{"formula": "TiAlN2", "sg": "#141", "case": "He bound to the N vacancy, He next to 2 Ti, 1 Al and 3 N", "xc": "DFT (r2SCAN)", "He LVM energy (lowest of 3 modes, fixed host) [meV]": 65, "second-lowest of the three local vibrational mode energies of He (host atoms fixed) [meV]": 78, "highest of the three localised-mode energies of helium (frozen host) [meV]": 105}